Computed values

crystal	space group	method	remark	result
SrAg2Y	Fm-3m	PET-OMat-S (machine-learned potential)	-	shear modulus (Hill average) 15.31 GPa; Young's modulus (Hill average) 41.11 GPa; elastic constant C11 63.86 GPa; elastic constant C12 33.35 GPa; elastic constant C44 15.35 GPa; Poisson's ratio (Hill average) 0.343
Ti<sub>2</sub>Ni<sub>2</sub>GeSi	R3m	SevenNet-l3i5 (machine-learned potential)	-	shear modulus (Hill average) 53.79 GPa; Young's modulus (Hill average) 146.4 GPa; elastic constant C11 250.5 GPa; elastic constant C12 142.0 GPa; elastic constant C13 138.8 GPa; elastic constant C33 242.9 GPa
CsNa<sub>2</sub>LaI<sub>6</sub>	R3	PBEsol	-	shear modulus (Hill average) 3.60 GPa; Young's modulus (Hill average) 9.73 GPa; elastic constant C11 15.88 GPa; elastic constant C12 9.94 GPa; elastic constant C13 7.84 GPa
Li2BiAsO6	C2	PBEsol	-	shear modulus (Hill average) 34.63 GPa; Young's modulus (Hill average) 91.27 GPa; highest zone-centre vibration of the computed cell 645.7 cm⁻¹; Poisson's ratio (Hill average) 0.318; longitudinal speed of sound in a polycrystal 4.754 km/s; transverse speed of sound in a polycrystal 2.458 km/s
AgY4Ga3	P4/mmm	PET-OMat-S (machine-learned potential)	-	shear modulus (Hill average) 26.75 GPa; Young's modulus (Hill average) 70.35 GPa; elastic constant C11 113.6 GPa; elastic constant C12 18.74 GPa; elastic constant C13 57.37 GPa; elastic constant C33 76.41 GPa
CaTc<sub>2</sub>O<sub>8</sub>	P-3m1	rVV10	-	shear modulus (Hill average) 15.11 GPa; Young's modulus (Hill average) 37.53 GPa; elastic constant C11 76.76 GPa; elastic constant C12 25.07 GPa; elastic constant C13 15.77 GPa
MgZnGeSe<sub>4</sub>	I-4	SevenNet-l3i5 (machine-learned potential)	-	shear modulus (Hill average) 16.20 GPa; Young's modulus (Hill average) 41.93 GPa; elastic constant C11 49.78 GPa; elastic constant C12 29.57 GPa; elastic constant C13 26.21 GPa; elastic constant C33 43.46 GPa
CaLaSe<sub>2</sub>	P4/mmm	PET-OMAD-S (machine-learned potential)	-	shear modulus (Hill average) 28.68 GPa; Young's modulus (Hill average) 74.02 GPa; elastic constant C11 96.78 GPa; elastic constant C12 64.59 GPa; elastic constant C13 16.11 GPa; elastic constant C33 142.2 GPa
NbAu<sub>3</sub>	P4/mmm	PET-OMat-S (machine-learned potential)	-	shear modulus (Hill average) 36.73 GPa; Young's modulus (Hill average) 101.8 GPa; elastic constant C11 203.1 GPa; elastic constant C12 103.5 GPa; elastic constant C13 132.4 GPa; elastic constant C33 189.5 GPa
Ta<sub>3</sub>NbMo<sub>2</sub>C<sub>6</sub>	P3m1	PET-OMAD-S (machine-learned potential)	-	shear modulus (Hill average) 149.8 GPa; Young's modulus (Hill average) 386.3 GPa; elastic constant C11 497.3 GPa; elastic constant C12 196.1 GPa; elastic constant C13 228.0 GPa; elastic constant C33 456.7 GPa
W2Cr3Si	Amm2	MACE-MPA-0 (machine-learned potential)	-	shear modulus (Hill average) 63.19 GPa; Young's modulus (Hill average) 173.6 GPa; Poisson's ratio (Hill average) 0.374; longitudinal speed of sound in a polycrystal 5.195 km/s; transverse speed of sound in a polycrystal 2.333 km/s; elastic Debye temperature 331.9 K
V<sub>4</sub>SnB<sub>2</sub>Se	P-6m2	PET-MAD-S 1.6 (machine-learned potential)	-	shear modulus (Hill average) 105.3 GPa; Young's modulus (Hill average) 254.2 GPa; elastic constant C11 280.2 GPa; elastic constant C12 74.25 GPa; elastic constant C13 91.42 GPa; elastic constant C33 226.9 GPa
TiRuCoGa	F-43m	HSE06	-	shear modulus (Hill average) 137.4 GPa; Young's modulus (Hill average) 342.9 GPa; elastic constant C11 396.4 GPa; elastic constant C12 142.0 GPa; elastic constant C44 144.6 GPa; Poisson's ratio (Hill average) 0.248
CuPd<sub>2</sub>Al<sub>4</sub>	Cmmm	PET-OMat-S (machine-learned potential)	-	shear modulus (Hill average) 62.28 GPa; Young's modulus (Hill average) 159.2 GPa; Poisson's ratio (Hill average) 0.278; longitudinal speed of sound in a polycrystal 5.841 km/s; transverse speed of sound in a polycrystal 3.240 km/s; elastic Debye temperature 432.2 K
AgLi<sub>4</sub>NBr<sub>2</sub>	R-3m	MACE-MPA-0 (machine-learned potential)	-	shear modulus (Hill average) 14.89 GPa; Young's modulus (Hill average) 39.12 GPa; elastic constant C11 62.17 GPa; elastic constant C12 25.18 GPa; elastic constant C13 18.27 GPa; elastic constant C33 67.51 GPa
BaSr2As2	P-3m1	N12	-	shear modulus (Hill average) 14.96 GPa; Young's modulus (Hill average) 38.53 GPa; elastic constant C11 55.46 GPa; elastic constant C12 26.99 GPa; elastic constant C13 23.94 GPa; elastic constant C33 29.72 GPa
TiCoAl	I4mm	EAM (force field)	doubtful: it relaxed to a cell whose proportions differ from the given one's by over 8%	shear modulus (Hill average) 42.61 GPa; Young's modulus (Hill average) 112.6 GPa; elastic constant C11 178.9 GPa; elastic constant C12 57.78 GPa; elastic constant C13 90.47 GPa; elastic constant C33 117.6 GPa
ordered Ba<sub>0.25</sub>Sr<sub>0.75</sub>Al<sub>2</sub>	P3m1	PET-OMat-S (machine-learned potential)	-	shear modulus (Hill average) 33.09 GPa; Young's modulus (Hill average) 79.26 GPa; elastic constant C11 94.98 GPa; elastic constant C12 13.39 GPa; elastic constant C13 23.18 GPa; elastic constant C33 83.57 GPa
Rb<sub>2</sub>AuI	R3m	PET-OMat-S (machine-learned potential)	-	shear modulus (Hill average) 4.32 GPa; Young's modulus (Hill average) 11.22 GPa; elastic constant C11 13.32 GPa; elastic constant C12 6.76 GPa; elastic constant C13 6.80 GPa; elastic constant C33 16.97 GPa
Nb<sub>4</sub>SiC<sub>2</sub>P	P-6m2	PET-OMAD-S (machine-learned potential)	-	shear modulus (Hill average) 118.4 GPa; Young's modulus (Hill average) 298.7 GPa; elastic constant C11 321.6 GPa; elastic constant C12 123.4 GPa; elastic constant C13 166.3 GPa; elastic constant C33 325.6 GPa
RbAu<sub>3</sub>Si	R3m	PET-OMat-S (machine-learned potential)	-	shear modulus (Hill average) 12.56 GPa; Young's modulus (Hill average) 35.16 GPa; elastic constant C11 102.8 GPa; elastic constant C12 62.62 GPa; elastic constant C13 40.78 GPa; elastic constant C33 62.77 GPa
CaSnTe2	P4/mmm	PBEsol	-	shear modulus (Hill average) 24.67 GPa; Young's modulus (Hill average) 62.43 GPa; elastic constant C11 78.43 GPa; elastic constant C12 43.62 GPa; elastic constant C13 9.87 GPa
AgRhTe<sub>2</sub>	R-3m	MACE-MPA-0 (machine-learned potential)	-	shear modulus (Hill average) 15.85 GPa; Young's modulus (Hill average) 43.84 GPa; elastic constant C11 78.76 GPa; elastic constant C12 39.38 GPa; elastic constant C13 49.10 GPa; elastic constant C33 167.3 GPa
Sr<sub>2</sub>CaNi<sub>3</sub>Si<sub>6</sub>	C2/m	MACE-MPA-0 (machine-learned potential)	-	shear modulus (Hill average) 52.52 GPa; Young's modulus (Hill average) 130.4 GPa; highest zone-centre vibration of the computed cell 351.7 cm⁻¹; energy of mixing from SrNiSi2 and CaNiSi2 in the R-3m structure 6.146 meV/atom; Poisson's ratio (Hill average) 0.242; longitudinal speed of sound in a polycrystal 6.077 km/s